Within r²SCAN, monoclinic Mg2HfN3 (C2/m) (remark: the magnetic order is undecided) is found to have a total magnetic moment per atom of 0.1 μB/atom.

tetragonal Cs3LuH6 (I4/m) was studied in HSE06, where its total magnetic moment per atom equals 0.0 μB/atom.

Zn5Re2N8 (P-42m) was studied in r²SCAN, where its total magnetic moment per atom equals 0.0 μB/atom.

Within r2SCANh, In7Al8IrO24 (P-3m1) is found to have a total magnetic moment per atom of 0.0 μB/atom.

Within r²SCAN, orthorhombic Na2S·5H2O (Cmcm) is found to have a total magnetic moment per atom of 0.0 μB/atom.

Within HSE06, monoclinic K2CdGeO4 (Pc) is found to have a total magnetic moment per atom of 0.0 μB/atom.

Within r2SCAN+rVV10, orthorhombic HfMoCo2Si2 (Pmn21) is found to have a total magnetic moment per atom of 0.0 μB/atom.

Within r2SCAN+rVV10, trigonal LiAgF6 (P-31c) is found to have a total magnetic moment per atom of 0.0 μB/atom.

hexagonal Zn3Ga4Al3Ge3N13 (P63) was studied in r²SCAN, where its total magnetic moment per atom equals 0.0 μB/atom.

BaCaNi3Ge2 (Pmma) was studied in r²SCAN, where its total magnetic moment per atom equals 0.0 μB/atom.

rhombohedral Sr3Pt2 (R-3) was studied in r²SCAN, where its total magnetic moment per atom equals 0.0 μB/atom.

Within r2SCAN+rVV10, monoclinic ScIn22MoSe30S6 (Cm) is found to have a total magnetic moment per atom of 0.0 μB/atom.